Computed values

[DFT (r2SCAN)] Hf2VAuN in P4/mmm, no. 123: electrons per atom (filled shells, Hf 5d) = 2.9, band centre from the Fermi level (filled shells, Hf 5d) = -3.03 eV, electrons per atom (filled shells, V 3d) = 3.8, band centre from the Fermi level (filled shells, V 3d) = -1.97 eV, electrons per atom (filled shells, Au 5d) = 9.4, band centre from the Fermi level (filled shells, Au 5d) = -5.46 eV
[DFT (r2SCAN)] BiZnO3 in R3, no. 146: electrons per atom (filled shells, O 2p) = 5.1, band centre from the valence band top (filled shells, O 2p) = -3.10 eV
[r2SCAN+rVV10] C17H11FN4O3S2 in P-1, no. 2: electrons per atom (filled shells, C 2p) = 2.7, band centre from the valence band top (filled shells, C 2p) = -5.21 eV, electrons per atom (filled shells, H 1s) = 0.7, band centre from the valence band top (filled shells, H 1s) = -5.94 eV, electrons per atom (filled shells, O 2p) = 4.4, band centre from the valence band top (filled shells, O 2p) = -3.72 eV
[r2SCAN+rVV10] rock-salt SrSe: electrons per atom (filled shells, Se 4p) = 5.5, band centre from the valence band top (filled shells, Se 4p) = -1.19 eV
[r2SCAN+U] CH3CeO7S in P41: electrons per atom (filled shells, Ce 5d) = 1.0, band centre from the valence band top (filled shells, Ce 5d) = -5.96 eV, electrons per atom (filled shells, Ce 4f) = 1.1, band centre from the valence band top (filled shells, Ce 4f) = -0.18 eV, electrons per atom (filled shells, H 1s) = 0.5, band centre from the valence band top (filled shells, H 1s) = -8.20 eV
[DFT (r2SCAN)] Sr2AgGa3Al4 in P-4m2, no. 115: electrons per atom (filled shells, Ag 4d) = 9.7, band centre from the Fermi level (filled shells, Ag 4d) = -5.49 eV, electrons per atom (filled shells, Ga 4s) = 1.1, band centre from the Fermi level (filled shells, Ga 4s) = -6.79 eV, electrons per atom (filled shells, Ga 4p) = 2.6, band centre from the Fermi level (filled shells, Ga 4p) = -2.90 eV
[DFT (r2SCAN)] Y2Pd9Sn in P4/mmm, no. 123: electrons per atom (filled shells, Sn 5p) = 2.3, band centre from the Fermi level (filled shells, Sn 5p) = -4.33 eV
[DFT (r2SCAN)] Ca3Pt2As4 in C2/m, no. 12: electrons per atom (filled shells, Pt 5d) = 9.2, band centre from the Fermi level (filled shells, Pt 5d) = -3.51 eV, electrons per atom (filled shells, As 4s) = 1.7, band centre from the Fermi level (filled shells, As 4s) = -11.51 eV, electrons per atom (filled shells, As 4p) = 4.0, band centre from the Fermi level (filled shells, As 4p) = -3.66 eV
[DFT (r2SCAN)] RuRhInSn in Pmmm: electrons per atom (filled shells, Ru 4d) = 7.6, band centre from the Fermi level (filled shells, Ru 4d) = -2.46 eV, electrons per atom (filled shells, Rh 4d) = 8.5, band centre from the Fermi level (filled shells, Rh 4d) = -2.85 eV, electrons per atom (filled shells, In 5s) = 1.0, band centre from the Fermi level (filled shells, In 5s) = -7.24 eV
[r2SCAN+rVV10] RhSbS4 in C2/m, no. 12: electrons per atom (filled shells, Rh 4d) = 7.8, band centre from the valence band top (filled shells, Rh 4d) = -2.48 eV, electrons per atom (filled shells, Sb 5s) = 1.5, band centre from the valence band top (filled shells, Sb 5s) = -10.02 eV, electrons per atom (filled shells, Sb 5p) = 2.4, electrons per atom (filled shells, S 3p) = 4.4
[DFT (r2SCAN)] ScZrTi2Bi2 in I4mm: electrons per atom (filled shells, Bi 6s) = 1.6, band centre from the Fermi level (filled shells, Bi 6s) = -11.93 eV, electrons per atom (filled shells, Bi 6p) = 3.8, band centre from the Fermi level (filled shells, Bi 6p) = -3.64 eV
[DFT (r2SCAN)] Sc2Ir3Al in P63/mmc, no. 194: electrons per atom (filled shells, Sc 3d) = 1.8, band centre from the Fermi level (filled shells, Sc 3d) = -2.31 eV, electrons per atom (filled shells, Ir 5d) = 8.1, band centre from the Fermi level (filled shells, Ir 5d) = -2.95 eV, electrons per atom (filled shells, Al 3p) = 2.3, band centre from the Fermi level (filled shells, Al 3p) = -3.96 eV
[DFT (r2SCAN)] TmCu2Ge2 in I4/mmm, no. 139: electrons per atom (filled shells, Tm 5d) = 2.2, band centre from the Fermi level (filled shells, Tm 5d) = -3.14 eV, electrons per atom (filled shells, Cu 3d) = 9.7, band centre from the Fermi level (filled shells, Cu 3d) = -3.74 eV, electrons per atom (filled shells, Ge 4s) = 1.4, band centre from the Fermi level (filled shells, Ge 4s) = -9.60 eV
[DFT (r2SCAN)] KNbS2 in P63/mmc, no. 194: electrons per atom (filled shells, K 3p) = 6.0, band centre from the valence band top (filled shells, K 3p) = -15.89 eV, electrons per atom (filled shells, Nb 4d) = 4.2, band centre from the valence band top (filled shells, Nb 4d) = -3.29 eV, electrons per atom (filled shells, S 3p) = 4.7, band centre from the valence band top (filled shells, S 3p) = -4.33 eV
[DFT (r2SCAN)] SrCoNiAs2 in I-4m2, no. 119: electrons per atom (filled shells, As 4p) = 4.1, band centre from the Fermi level (filled shells, As 4p) = -3.90 eV
[DFT (r2SCAN)] NaPt2Ga2 in P4/mbm, no. 127: electrons per atom (filled shells, Pt 5d) = 9.0, band centre from the Fermi level (filled shells, Pt 5d) = -3.83 eV, electrons per atom (filled shells, Ga 4s) = 1.1, band centre from the Fermi level (filled shells, Ga 4s) = -7.64 eV, electrons per atom (filled shells, Ga 4p) = 2.3, band centre from the Fermi level (filled shells, Ga 4p) = -4.43 eV